Calculated properties

Task: estimate the r²SCAN+U result for Ac3Al2TiO9 (#12).
Answer: electron density-of-states effective mass 2.1 m₀, N_C (300 K) 7.6e+19 cm^-3, ΔE to next CB (same spin) 0.09 eV, hole effective mass m_p* 15 m₀, density-of-states mass m_d* for holes 7.4 m₀ and effective valence band density of states (300 K) 5e+20 cm^-3

Q: What does r²SCAN+rVV10 give for K2CuCl3 (#62)?
A: The Cu-site V_zz is 1.59 ×10²¹ V/m², the asymmetry parameter of the electric field gradient at Cu is 0.97, the magnitude of the Cu quadrupole coupling constant is 8.46 MHz and the Cu NQR frequency ν_NQR (highest line) is 4.85 MHz.

Task: estimate the r²SCAN result for AcBiTiO6 (P-31c).
Answer: enthalpy of formation -2.55 eV/atom

Q: What does r²SCAN give for BaRhGa3 (#74)?
A: The average QTAIM charge of Ba is 1.19 e, the average QTAIM charge of Rh is -1.06 e and the average QTAIM charge of Ga is -0.04 e.